First-principles data

According to RPBE + transition-state theory with r2SCAN vibrations, a V<sub>Mo</sub> center in Mo<sub>3</sub>Si (Pm-3n) (remark: the same calculation in r2SCAN missed its lab check on diffusion in compounds) has a log10 of the defect's own diffusion coefficient in cm²/s at 300 °C of -13.7.
At the HSE06-D3(BJ)//r2SCAN+rVV10 with a ωB97M-V cluster correction level, the etch step (*Ge)(*Si)SiCl2 → the surface without it + SiCl2(g) (SiCl2 leaving; once the site has reacted with 1 HCl) on Si<sub>0.5</sub>Ge<sub>0.5</sub>(100)-(2×1) surface, each dimer atom capped by one Cl (in-plane supercell area: 1.22 nm2) (remark: r2SCAN+rVV10 missed its lab check on desorption; includes the strain of a crowded layer; one random arrangement of the alloy; the product is barely a minimum) shows a desorption energy of the gaseous product of 0.71 eV.